First-principles data

formula & space group & system & functional & remark & highest optical phonon frequency at Γ [cm⁻¹] \\
\hline
GaAgPtMn & F$\bar{4}$3m, #216 & - & MACE-MPA-0 (machine-learned potential) & without LO-TO splitting & 174 \\
ordered Ga$_{0.5}$Al$_{0.5}$P & P3m1, #156 & uniaxial strain ∥ [0001]: -1.5% & DFT-LDA & without LO-TO splitting & 447 \\